crystal & symmetry & functional & total magnetic moment per atom [μB per atom] \\
\hline
MnPt2Al4 & R-3m & LDA & 0.25 \\